- Cr$_2$RhIr intermetallic (Cmmm, #65): DFT-r2SCAN Néel temperature 889 K, molecular-field ordering temperature 1320 K
- Co2TiMg (Fm-3m): DFT-r2SCAN Néel temperature 409 K, molecular-field ordering temperature 497 K, paramagnetic Curie temperature θ$_p$ -118 K, bandwidth of the spin-wave dispersion 426 meV, maximum magnon velocity 120 km s⁻¹, slowest spin-wave velocity v$_{sw}$ 86 km s⁻¹
- Zr3Mn2Ga (P4/mmm): DFT-r2SCAN Néel temperature 807 K, molecular-field ordering temperature 985 K, paramagnetic Curie temperature θ$_p$ 609 K, bandwidth of the spin-wave dispersion 227 meV, maximum magnon velocity 37 km s⁻¹, slowest spin-wave velocity v$_{sw}$ 27 km s⁻¹
- scandium cobalt phosphide Sc$_2$CoP (Amm2, #38): DFT-r2SCAN Néel temperature 258 K, slowest spin-wave velocity v$_{sw}$ 16 km s⁻¹
- francium manganese phosphide FrMnP (P4/nmm, #129): DFT-r2SCAN Néel temperature 311 K, maximum magnon velocity 33 km s⁻¹
- Ag$_2$Cr$_2$GeS$_6$ (C2/m, #12): DFT-r2SCAN Néel temperature 67 K, molecular-field ordering temperature 135 K, bandwidth of the spin-wave dispersion 37 meV
- dicalcium manganate (Cmce, #64): DFT-r2SCAN Néel temperature 74 K, molecular-field ordering temperature 172 K, paramagnetic Curie temperature θ$_p$ -204 K, bandwidth of the spin-wave dispersion 32 meV, maximum magnon velocity 13 km s⁻¹, slowest spin-wave velocity v$_{sw}$ 0.72 km s⁻¹; vs measured: Ca2MnO4 (K2NiF4 type): Néel temperature 114 K (weak ferromagnetism appears at ordering)
- strontium ruthenium oxide Sr$_2$Ru$_3$O$_8$ (C2/m, #12): DFT-r2SCAN Néel temperature 49 K, molecular-field ordering temperature 348 K, paramagnetic Curie temperature θ$_p$ -149 K, bandwidth of the spin-wave dispersion 81 meV
- Sc4CoIr2Zn (R-3m): DFT-r2SCAN Néel temperature 171 K, molecular-field ordering temperature 190 K, paramagnetic Curie temperature θ$_p$ -123 K, bandwidth of the spin-wave dispersion 95 meV
- tantalum vanadium carbide TaVC$_2$ (R$\bar{3}$m, #166): DFT-r2SCAN (remark: The state that began with all its spins parallel has lost its moments, and lies 11 meV per spin above this order in r2SCAN, which is far less than parallel spins do in the model. So its spins don't follow the model, and none of these values can be relied on) Néel temperature 119 K, molecular-field ordering temperature 162 K, paramagnetic Curie temperature θ$_p$ -48 K, bandwidth of the spin-wave dispersion 211 meV, maximum magnon velocity 98 km s⁻¹, slowest spin-wave velocity v$_{sw}$ 32 km s⁻¹
- Sc2Mg5Zr (Amm2): DFT-r2SCAN Néel temperature 38 K
- chromic sulfide (P2$_1$/m, #11): DFT-r2SCAN Néel temperature 122 K, paramagnetic Curie temperature θ$_p$ -20 K, maximum magnon velocity 8.2 km s⁻¹, slowest spin-wave velocity v$_{sw}$ 1.5 km s⁻¹; vs measured: Cr2S3 (phase not stated): Néel temperature 122 K; Cr2S3 (β, R-3): Curie-Weiss temperature -636 K